DFT results

With r2SCAN, we obtain for nitrogen at the Σ3 (110) twist boundary in body-centered cubic tungsten (most energetically favourable site, 1 impurity atom per 0.85 nm²) a shortest N–W interatomic distance involving the solute of 2.02 Å, a q_Bader of the N solute of -1.66 e and a V_Vor(N solute) of 9.4 Å3.